| crystal | space group | system | functional | remark | result | measured |
|---|---|---|---|---|---|---|
| FeBi2F8 | C2/m | - | r²SCAN | doubtful | hole mass (harmonic mean over directions) 6.873 m_e | - |
| CoAu3C6N6 | P-31m | - | PBEsol | doubtful: two programs disagree under PBEsol | hole mass (harmonic mean over directions) 0.678 m_e | - |
| MgCdZn2O4 | Cmmm | - | PBEsol | doubtful | hole mass (harmonic mean over directions) 0.801 m_e | - |
| Cd3Al2P4 | C2/c | - | PBEsol | - | hole mass (harmonic mean over directions) 0.245 m_e; shear modulus (Hill average) 25.13 GPa; Young's modulus (Hill average) 63.45 GPa; Poisson's ratio (Hill average) 0.263; longitudinal speed of sound in a polycrystal 4.204 km/s | - |
| Sn3Pt2S10 | P-3m1 | - | r²SCAN+D3(BJ) | - | hole mass (harmonic mean over directions) 1.081 m_e | - |
| CuInHf2O6 | R3 | - | TM | doubtful | hole mass (harmonic mean over directions) 4.543 m_e | - |
| C19Cr2Fe3O19Sb2 | P-1 | -3% uniaxial strain along [010] | rev-vdW-DF2 | doubtful | hole mass (harmonic mean over directions) 3.906 m_e | - |
| LiCa2AgCl6 | R3 | +1% biaxial strain in the (0001) plane | optPBE-vdW | - | hole mass (harmonic mean over directions) 3.437 m_e; energy relative to the unstrained cell 0.482 meV/atom; mean in-plane stress, positive in tension 0.397 GPa | - |
| NaHTe | P4/nmm | - | LDA (VWN) | - | hole mass (harmonic mean over directions) 0.828 m_e | - |
| C6H5NO3 | P21/m | at 4 GPa | rVV10 | - | hole mass (harmonic mean over directions) 1.651 m_e | - |
| Ba4SbTe2I | I4/mmm | - | SG4 | - | hole mass (harmonic mean over directions) 0.330 m_e | - |
| Se | Pnnm | - | rev-vdW-DF2 | - | hole mass (harmonic mean over directions) 1.109 m_e | Se (trigonal, P3121): hole mass = 1.4 m_e (density-of-states) |
| cubic double perovskite Sr2AlNbO6 | - | +1.5% biaxial strain in the (111) plane | HISS | doubtful: the result may have an error that comes from the set-up or the analysis | hole mass (harmonic mean over directions) 1.175 m_e | - |
| KZnCoH6 | P312 | at 5 GPa | PBEsol | - | hole mass (harmonic mean over directions) 1.445 m_e | - |
| CoC6N6H3 | P-31m | - | PBEsol | doubtful | hole mass (harmonic mean over directions) 3.555 m_e | - |
| Sr3SnTe4 | Pmm2 | - | HLE17 | - | hole mass (harmonic mean over directions) 0.488 m_e | - |
| C30H12O4 | P-1 | at 2 GPa | non-SCC DFTB+LJ (tight binding) | doubtful | hole mass (harmonic mean over directions) 4.405 m_e | - |
| LiNbO3-type ZnSnO3 | R3c | -0.75% biaxial strain in the (11-20) plane | BEEF-vdW | doubtful | hole mass (harmonic mean over directions) 3.012 m_e | - |
| PbCdZn2Se4 | P3m1 | - | SCAN | - | hole mass (harmonic mean over directions) 0.658 m_e | - |
| In2Si2O7 | Fd-3m | - | GAM | - | hole mass (harmonic mean over directions) 1.800 m_e | - |
| Ga2Se3 | P6_1 | +0.5% biaxial strain in the (10-10) plane | r²SCAN | - | hole mass (harmonic mean over directions) 0.616 m_e; energy relative to the unstrained cell 0.224 meV/atom; mean in-plane stress, positive in tension 0.422 GPa | - |
| Li2TlNbO4 | I-42m | - | PBEsol | doubtful | hole mass (harmonic mean over directions) 2.690 m_e | - |
| PbTiAs2O8 | P-3 | - | r²SCAN | - | hole mass (harmonic mean over directions) 2.562 m_e; median energy of the optical transitions 6.931 eV | - |
| coesite (SiO2) | C2/c | +1% biaxial strain in the (100) plane | PBEsol | - | hole mass (harmonic mean over directions) 4.639 m_e; median energy of the optical transitions 12.79 eV; energy relative to the unstrained cell 1.116 meV/atom; mean in-plane stress, positive in tension 1.908 GPa | - |